Task: estimate the r2SCAN+rVV10 result for neutral V(N) in r-BN (space group No. 160) (50-atom supercell).
Answer: cell spin magnetic moment 1 Bohr magnetons and maximum site-projected spin moment 0.047 Bohr magnetons

Task: estimate the PBE result for O(N) in CrN (space group No. 139) (sublattice concentration 1/16).
Answer: cell spin magnetic moment 0.003 Bohr magnetons and maximum site-projected spin moment 2.084 Bohr magnetons

Task: estimate the PBEsol result for Cd(In) in InGaO3 (space group No. 161) (sublattice concentration 1/8).
Answer: cell spin magnetic moment 1 Bohr magnetons and maximum site-projected spin moment 0.097 Bohr magnetons

Q: What does PBE give for neutral V(Ge) (site 2 of 2) in GeSi2N4 (space group No. 6) (28-atom supercell)?
A: The cell spin magnetic moment is 4.001 Bohr magnetons.

Task: estimate the PBEsol result for neutral V(Si) in β-Si3N4 (28-atom supercell) (remark: doubtful: the moment doesn't fit the electron count, so bands are partly filled on this k-mesh).
Answer: cell spin magnetic moment 3.691 Bohr magnetons and maximum site-projected spin moment 0.350 Bohr magnetons

Q: What does PBEsol give for neutral V(Al) (site 3 of 4) in Al4As3Bi (space group No. 156) (32-atom supercell) (remark: doubtful)?
A: The cell spin magnetic moment is 0.339 Bohr magnetons and the maximum site-projected spin moment is 0.043 Bohr magnetons.

Task: estimate the PBE result for a neutral F interstitial in alpha-AlF3 (space group R-3c) (32-atom cell).
Answer: cell spin magnetic moment 1 Bohr magnetons and maximum site-projected spin moment 0.686 Bohr magnetons

Q: What does PBE+D3(BJ) give for neutral V(N) (site 8 of 8) in ordered Ge0.5Si2.5N4 (space group No. 6) (28-atom supercell) (remark: doubtful)?
A: The cell spin magnetic moment is 0.000 Bohr magnetons and the maximum site-projected spin moment is 0.000 Bohr magnetons.